First-principles data

NaCs2AsBr6 (Fm-3m), neutral H_i center, pure-element reservoirs, 30-atom supercell by hybrid DFT (HSE06) (remark: doubtful: it includes the strain energy of another functional's geometry) -> defect formation energy 2.20 eV
HfSn4S9Se, neutral S vacancy (site 9 of 9) in a sheet, 30-atom cell, from the pure elements by hybrid DFT (HSE06) -> defect formation energy 1.79 eV
AuPd8Sr3 (C2/m), neutral Pd_Sr center (16-fold site), pure-element reservoirs, 36-atom supercell by DFT-PBEsol -> defect formation energy 2.61 eV
Ba2PtSi (R3m), neutral Si vacancy, 28-atom cell, from the pure elements by PET-MAD-S 1.6 (machine-learned potential) -> defect formation energy 1.13 eV
Zn2AgCa2P3 (P6_3/mmc), neutral P_Ag center, pure-element reservoirs, 48-atom supercell by hybrid DFT (HSE06) (remark: doubtful: it includes the strain energy of another functional's geometry) -> defect formation energy 1.29 eV
PbSr3Te4 (P4/mmm), neutral Sr_Pb center, pure-element reservoirs, 32-atom supercell by WC (remark: doubtful: it includes the strain energy of another functional's geometry) -> defect formation energy -2.93 eV
PtMg2BaSi (I4mm), neutral V_Mg center, pure-element reservoirs, 25-atom supercell by mBEEF (remark: doubtful: it includes the strain energy of another functional's geometry) -> defect formation energy 2.01 eV
SnSrP2O8 (P-3), neutral V_O center (2-fold site), pure-element reservoirs, 36-atom supercell by optB86b-vdW (remark: doubtful: it includes the strain energy of another functional's geometry) -> defect formation energy 3.93 eV
AlIn5As3Sb3 (P3m1), neutral V_As center (site 2 of 3), pure-element reservoirs, 36-atom supercell by vdW-DF2 (remark: doubtful: it includes the strain energy of another functional's geometry) -> defect formation energy 0.57 eV
Rh3NiAl4 (P4/mmm), neutral Al-on-Ni antisite, 32-atom cell, from the pure elements by hybrid DFT (HSE06) (remark: doubtful: it includes the strain energy of another functional's geometry) -> defect formation energy 1.78 eV
LaScNi2Ga2 (P-3m1), neutral Sc vacancy, 24-atom cell, from the pure elements by DFT-PBEsol -> defect formation energy 2.76 eV
Al5Ga2InN8 (Pmm2), neutral V_N center (site 3 of 6), pure-element reservoirs, 32-atom supercell by DFT (LDA) (remark: doubtful: it includes the strain energy of another functional's geometry) -> defect formation energy 4.37 eV